Task: estimate the RPBE ΔSCF on r²SCAN+rVV10 geometries result for a C atom (in C5MoO5; bonded to O and Mo, and to 3 Mo of the surface; one of 3 alike) of the adsorbed product of the step Mo(CO)6 → Mo(CO)5* + CO* on pristine Mo(110) (coverage 0.89 per nm²) (remark: not checked against measurements; the product may have lower forms).
Answer: chemical shift ΔE_b of the C 1s photoelectron line after adding the work function of the surface without adsorbates, taking C attached to O and Mo in gas-phase Mo hexacarbonyl as zero -4.00 eV

Task: estimate the r²SCAN ΔSCF result for the H–C complex (H_{i}–C_{As}) in gallium arsenide (charge 0, atom: C with 1 H at 1.11 Å and 3 Ga at 2.03 to 2.04 Å, part of the defect) (remark: such values missed their lab check; one k-point can split like atoms by about 0.3 eV).
Answer: C 1s core-level binding energy shift relative to substitutional C on the As site in charge state -1 0.32 eV, initial-state term of ΔE_B(C 1s) (reference: C on the As site, defect charge -1) 0.04 eV and C 1s XPS shift due to final-state effects (referenced to carbon substituting for arsenic in the -1 charge state) 0.28 eV

Task: estimate the HSE06 ΔSCF on r²SCAN geometries result for interstitial C (C_{i}) in silicon (charge 0, atom: C with 3 Si at 1.73 to 1.81 Å, part of the defect) (remark: such values missed their lab check; one k-point can split like atoms by about 0.3 eV; r2SCAN's shift here is over 100% off that measured for like bonds).
Answer: C 1s core-level binding energy shift relative to substitutional C on the Si site in charge state 0 -2.55 eV

Task: estimate the r²SCAN ΔSCF on r²SCAN+rVV10 geometries result for a C atom (in C7H6O; bonded to H, O and C, and to O of the surface) of reacted benzaldehyde (inserted into a surface Si-O bond) on amorphous SiO2 surface with OH at an areal density of 4.1 nm⁻² (coverage 0.69 per nm²) (remark: not checked against measurements; one small patch, and a learned potential made the glass; the surface is metastable, as it has a lower form; other products may be lower).
Answer: core-level C 1s binding-energy shift (relative to C bonded to H, O and C in gaseous benzaldehyde) 1.03 eV, initial-state part of the C 1s shift (relative to C bonded to H, O and C in gaseous benzaldehyde) 1.96 eV and final-state (screening) part of the C 1s shift (relative to C bonded to H, O and C in gaseous benzaldehyde) -0.93 eV

Q: What does r²SCAN ΔSCF on r²SCAN+rVV10 geometries give for a C atom (bonded to 3 H and Ga, and to Al of the surface) of intact adsorbed GaMe3 on amorphous Al2O3 bearing 7.2 fluorine atoms per square nanometer (coverage 0.90 per nm²) (remark: not checked against measurements; one small patch, and a learned potential made the glass; the surface is metastable, as it has a lower form; at best metastable, as a reacted form is lower; a bond of the surface opens)?
A: The chemical shift ΔE_b of the C 1s core level relative to C with 3 H and one Ga as bonded neighbours in an isolated Ga(CH3)3 molecule is 1.13 eV, the initial-state part of the C 1s shift (relative to C bonded to 3 H and Ga in gaseous GaMe3) is 2.01 eV and the final-state (screening) part of the C 1s shift (relative to C bonded to 3 H and Ga in gaseous GaMe3) is -0.88 eV.

Task: estimate the HSE06 ΔSCF on r²SCAN+rVV10 geometries result for a C atom (bonded to 3 H and C) of intact adsorbed EtCOOH on hydroxylated (-111) face of monoclinic-phase HfO2 bearing 2.3 terminal and 2.3 bridging OH groups per square nanometer (coverage 0.76 per nm²) (remark: not checked against measurements; at best metastable, as a reacted form is lower).
Answer: core-level C 1s binding-energy shift (relative to C bonded to 3 H and C in gaseous EtCOOH) -0.54 eV

Q: What does PBEsol ΔSCF on r²SCAN+rVV10 geometries give for a C atom (in C5MoO5; bonded to O and Mo; C-O 1.13 Å, C-Mo 2.08 Å) of reacted Mo(CO)6 (split into C5MoO5 (on Ir and O) and CO (on Ir)) on O-covered Ir(111) (0.25 ML, fcc sites, 2×2) (coverage 0.98 per nm²) (remark: not checked against measurements; other products may be lower)?
A: The chemical shift ΔE_b of the C 1s photoelectron line after adding the work function of the surface without adsorbates, taking C attached to O and Mo in gas-phase Mo hexacarbonyl as zero is -1.74 eV.

Q: What does PBEsol ΔSCF on r²SCAN+rVV10 geometries give for a C atom (in C2H5; bonded to 3 H and C) of reacted RuCpEt(CO)2 (split into C7H5O2Ru (on Ru) and C2H5 (on Ru)) on Ru(0001) surface with a 1/4 ML p(2×2) oxygen adlayer in hcp hollow sites (coverage 0.99 per nm²) (remark: not checked against measurements; other products may be lower)?
A: The core-level C 1s binding-energy shift (relative to C bonded to 3 H and C in gaseous RuCpEt(CO)2, after adding the adsorbate-free surface's work function) is -0.66 eV.

Task: estimate the PBEsol ΔSCF on r²SCAN+rVV10 geometries result for a C atom (bonded to H and 2 O) of intact adsorbed HCOOH on clean TiN(100) surface (coverage 0.86 per nm²) (remark: not checked against measurements; at best metastable, as a reacted form is lower).
Answer: E_B(C 1s) + φ(adsorbate-free surface) − E_B(C 1s of gaseous HCOOH, site bonded to H and 2 O) -5.25 eV

Task: estimate the r²SCAN ΔSCF on r²SCAN+rVV10 geometries result for a C atom (in C2H5; bonded to 2 H and C, and to In of the surface) of reacted ZnEt2 (split into C2H5Zn (on O) and C2H5 (on In)) on bare, unpassivated amorphous InGaZnO4 (coverage 0.86 per nm²) (remark: not checked against measurements; one small patch, and a learned potential made the glass; other products may be lower).
Answer: core-level C 1s binding-energy shift (relative to C bonded to 2 H, C and Zn in gaseous ZnEt2) 0.36 eV, initial-state part of the C 1s shift (relative to C bonded to 2 H, C and Zn in gaseous ZnEt2) 1.72 eV and final-state (screening) part of the C 1s shift (relative to C bonded to 2 H, C and Zn in gaseous ZnEt2) -1.36 eV

Q: What does HSE06 ΔSCF on r²SCAN geometries give for C on O's site next to F on O's site in monoclinic ZrO2 in P21/c (charge -1, on the O site with 4 Zr at 2.15 to 2.27 Å and the O site with 3 Zr at 2.05 to 2.16 Å, atom: C with 4 Zr at 2.12 to 2.16 Å, 1 F at 2.61 Å and 2 O at 2.70 to 2.74 Å, part of the defect) (remark: such values missed their lab check)?
A: The C 1s core-level binding energy shift relative to interstitial C in charge state +4 is -12.17 eV.

Task: estimate the RPBE ΔSCF on r²SCAN+rVV10 geometries result for a C atom (in CH3Zn; bonded to 3 H and Zn, and to Ni of the surface) of reacted ZnMe2 (split into CH3Zn (on Ni and Si) and CH3 (on Si)) on clean NiSi(010) (Pnma setting, b the shortest axis) (coverage 0.89 per nm²) (remark: not checked against measurements; the thin slab distorts; the surface is metastable, as it has a lower form; other products may be lower).
Answer: core-level C 1s binding-energy shift (relative to C bonded to 3 H and Zn in gaseous ZnMe2, after adding the adsorbate-free surface's work function) -1.65 eV